Simulation summary

- Mo3ReS4Te4 (space group Pm): r2SCAN+D3(BJ) minimum first-shell coordination distance d_min of Re 2.424 Å, maximum first-shell Re–neighbour separation r_max 2.866 Å
- ReMoO5 (space group Cc): DFT (PBE) minimum first-shell coordination distance d_min of Re 1.857 Å, maximum first-shell Re–neighbour separation r_max 2.082 Å
- monoclinic W2MoReTe8 (space group #6): PBE+D3(BJ) minimum first-shell coordination distance d_min of Re 2.676 Å, maximum first-shell Re–neighbour separation r_max 2.892 Å